Simulation summary

1. one Cs atom on free-standing monolayer 1H-MoTe2 with one Te vacancy in the upper face: HSE06+rVV10 on r²SCAN+rVV10 geometries (remark: not checked against measurements) Ea for penetration of the sheet from above, from the landing site 5.35 eV, permeation barrier through the sheet from the lower side, relative to the adsorption site where the atom lands 5.19 eV
2. single Nb atom on freestanding monolayer 1H-MoTe2 with a V_Mo defect: r²SCAN+rVV10 (remark: not checked against measurements; a trap on the path costs more to leave; leaving the opening costs more) activation energy for penetration of the sheet from the site where it lands 0.35 eV
3. single Sr atom on free-standing graphene with a divacancy, 4 rim atoms replaced by N and O in turn: RPBE on r²SCAN+rVV10 geometries (remark: not checked against measurements; leaving the opening costs more) activation energy for penetration of the sheet from the site where it lands 1.49 eV
4. single B atom on a pristine freestanding 1H-WS2 monolayer: r²SCAN+rVV10 (remark: r2SCAN+rVV10 missed the one such barrier measured; bonds of the sheet break open; only between two bound sites, not for getting free) barrier to cross the sheet from the site where it first adsorbs 0.49 eV
5. one Cd atom on free-standing monolayer 1H-MoSe2 with a vacancy of one Mo and three of its Se neighbours (cut from the upper face): RPBE on r²SCAN+rVV10 geometries (remark: not checked against measurements; leaving the opening costs more) Ea for penetration of the sheet from above, from the landing site 0.35 eV, permeation barrier through the sheet from the lower side, relative to the adsorption site where the atom lands 0.21 eV
6. lone strontium atom on a free-standing one-layer 1H-MoTe2 membrane with one missing Te atom in the top face: rev-vdW-DF2 on r²SCAN+rVV10 geometries (remark: not checked against measurements; from below, a trap on the path costs more to leave; assumes that the spin changes freely) Ea for penetration of the sheet from above, from the landing site 4.64 eV, permeation barrier through the sheet from the lower side, relative to the adsorption site where the atom lands 2.73 eV
7. one Cu adatom on free-standing monolayer 1T-PtSe2 with one Pt vacancy: HSE06+rVV10 on r²SCAN+rVV10 geometries (remark: not checked against measurements; may not be converged; a trap on the path costs more to leave; from below, a trap on the path costs more to leave; leaving the opening costs more) permeation barrier through the sheet from the lower side, relative to the adsorption site where the atom lands 1.13 eV
8. individual Ga atom on a free-standing 1H-MoSe2 monolayer in which O occupies one Se site of the upper Se plane: rev-vdW-DF2 on r²SCAN+rVV10 geometries (remark: not checked against measurements) Ea for penetration of the sheet from above, from the landing site 3.83 eV, permeation barrier through the sheet from the lower side, relative to the adsorption site where the atom lands 3.32 eV